crystal; space group; system; functional; remark; highest phonon wavenumber at q = 0 (without LO–TO splitting) [cm^-1]
chalcopyrite LiInTe2; I-42d; +1.6% biaxial strain in the (110) plane; GGA-PBEsol; without LO-TO splitting; 319
TiNb2Ga; P42/mmc; -; MACE-MPA-0 (machine-learned potential); without LO-TO splitting; 272
BaBTe3; P1; -; r²SCAN; without LO-TO splitting; 712
GaB2P3; Imm2; -; GGA-PBEsol; without LO-TO splitting; 740
brownmillerite-type Sr2In2O5; -; -1.2% biaxial strain in the (100) plane; GGA-PBEsol; without LO-TO splitting; 696
ZrCuAg2; I-4m2; -; GGA-PBEsol; without LO-TO splitting; 197
chalcopyrite cadmium germanium diphosphide; I-42d; -; r²SCAN; without LO-TO splitting; 383
Pt2S2SeTe; Pm; -; HSE06+D3(BJ); without LO-TO splitting; 330
KCdI2Br; P4/mmm; -; PET-MAD-S 1.6 (machine-learned potential); without LO-TO splitting; 157
Heusler MnRh2Sn; Fm-3m; -; r²SCAN; without LO-TO splitting; 215
K2Ag2ThS4; C2/m; +1.6% uniaxial strain along [100]; GGA-PBEsol; without LO-TO splitting; 281
Ca2Pt3Sb; R-3m; -; MACE-MPA-0 (machine-learned potential); without LO-TO splitting; 206
Ba3Lu2O7; I4/mmm; +2% biaxial strain in the (110) plane; GGA-PBEsol; without LO-TO splitting; 535
CaNiF6; R-3; -; GGA-PBEsol; without LO-TO splitting; 625
SrLaZnNbO6; P1; on the lattice of BaLaZnNbO6; SevenNet-0 (machine-learned potential); without LO-TO splitting; 696
RhPt5; Cmmm; -1.5% biaxial strain in the (010) plane; HSE; without LO-TO splitting; 209
MgMoSe4; C2/c; -3% biaxial strain in the (010) plane; r2SCAN+rVV10; without LO-TO splitting; 328
Pt2CuLi; Pmmm; -; HSE; without LO-TO splitting; 417
RuN2 (ruthenium dinitride); Pnnm; -; optB88-vdW; without LO-TO splitting; 944
NaScAg2Cl6; R3; +1.5% biaxial strain in the (0001) plane, other dimensions held; GGA-PBEsol; without LO-TO splitting; 276
XA-type Fe2CoSi; -; +0.75% biaxial strain in the (001) plane; PET-OMat-S (machine-learned potential); without LO-TO splitting; 317
Be3ZnSe4; P-43m; at 5 GPa; GFN1-xTB (tight binding); without LO-TO splitting; 592
Ga3AlP3Sb; R3m; -; GGA-PBEsol; without LO-TO splitting; 408
TiNbCr4; F-43m; -; r²SCAN; without LO-TO splitting; 417
D022 NbPd3; I4/mmm; +1.8% shear strain between [110] and [001]; PET-MAD-S 1.6 (machine-learned potential); without LO-TO splitting; 205
InBr2Cl; P1; -; r2SCAN+rVV10; without LO-TO splitting; 258
Pb6SSe5; C2/m; +1% biaxial strain in the (100) plane, other dimensions held; r²SCAN; without LO-TO splitting; 161
Mn2Mo; I4/mmm; -; PET-OMat-S (machine-learned potential); without LO-TO splitting; 266
Ba4Ir2Pt2C3N; Fmmm; -; GGA-PBEsol; without LO-TO splitting; 881
GaSbAs2; R-3m; on the lattice of GaAlAs2; PET-MAD-S 1.6 (machine-learned potential); without LO-TO splitting; 213
Ce2N2Se; P-3m1; -2% biaxial strain in the (0001) plane; HSE; without LO-TO splitting; 479
RuSn; P63/mmc; -; HSE; without LO-TO splitting; 202